DFT results

| crystal | symmetry | method | cell volume per atom [Å^3/atom] |
|---|---|---|---|
| B3 BeTe | - | PET-OMat-S (machine-learned potential) | 23 |
| CdZnO2 | Cm | r2SCAN | 14 |
| LuNi2Ge2 | I4/mmm | r2SCAN | 15 |
| Zn4Si3GeN8 | P1 | r2SCAN | 11 |
| InGa2PAs2 | Imm2 | PBEsol | 23 |
| Ni2Pd2Pt2Si3 | Amm2 | PBE | 14 |
| Cd4Hg2SeSTe4 | C2 | PBEsol | 32 |
| Cu3Si | I4/mmm | PBEsol | 11 |